Simulation summary

1. Cl6 Cs2 K1 Rh1 (Fm-3m), (1 1 0) surface, 11.2 Å thin film: r2SCAN CBM depth below vacuum 4.17 eV
2. Al5 Ir4 Ti1 (P4/mmm): r²SCAN+SOC density of states within about 0.2 eV of the Fermi energy 0.260 states/eV per atom
3. HfSnPtSe6, V substituting for Sn in a sheet, 1 in 4: r2SCAN calculated maximum bandgap in the neighbourhood of the Fermi energy 0.611 eV
4. Cd1 Cu2 Ge1 Se1 Te3 (Cm), (0 1 0) surface, 4.3 Å thin film: N12 (remark: doubtful: it includes the strain energy of another functional's geometry) γ_surf 0.24 J m-2
5. Hf1 Sc4 Y1 (Amm2), (0 1 0) surface, 9.8 Å thin film: HSE06 density of states within about 0.2 eV of the Fermi energy 1.008 states/eV per atom
6. Fr1 Te2 V1 (C2/c), Fr-site Cs, 25% Cs doping: PBEsol (remark: doubtful: the moment doesn't fit the electron count, so bands are partly filled on this k-mesh) density of states within about 0.4 eV of the Fermi energy 0.715 states/eV per atom, spin polarisation of the electronic states near the Fermi level 0.03 %, total spin magnetic moment of the cell 2.104 Bohr magnetons, largest single-site spin moment (m_max) 0.780 Bohr magnetons
7. Mo15 Nb1 (Pm-3m), neutral antisite Nb on the Mo sublattice (site 2 of 4), 32-atom supercell: PBEsol density of states within about 0.4 eV of the Fermi energy 0.572 states/eV per atom
8. Cu1 Hf1 Pd2 (Pmmn), Hf-site Nb, 1 out of 8: r2SCAN lattice parameter a 4.566 angstrom, lattice constant b 5.536 angstrom, lattice parameter c 4.813 angstrom, average of the 12 shortest interatomic distances from the doping site 2.763 angstrom, atomic volume change ΔΩ/Ω0 -0.588 %
9. C4 Hf1 Nb1 Ta6 (Cm): r2SCAN density 13.77 g cm⁻³, average distance from each atom to its closest neighbor 2.197 angstrom, lattice parameter a 9.973 angstrom, lattice constant b 6.264 angstrom, lattice parameter c 7.367 angstrom, cell angle beta (conventional cell) 132.6 deg
10. Cu2 In1 (Fd-3m), In-site Cd, 1 out of 8: vdW-DF-cx (remark: doubtful: it includes the strain energy of another functional's geometry) energy of substitution 0.15 eV
11. Co4 Ir3 Rh1 (R3m), (11-20) surface, 5.3 Å thin film: PBEsol+DMFT calculated E_gap 0.00 eV
12. Al4N2PAs (R3m): HSE06 density of states within about 0.4 eV of the Fermi energy 0.057 states/eV per atom